Formula; Space group; System; Method; Electron affinity χ [eV]
SnGeSi; P3m1; (11-20) facet, 6.2 Å slab, dangling bonds saturated with H; vdW-DF-cx; 3.21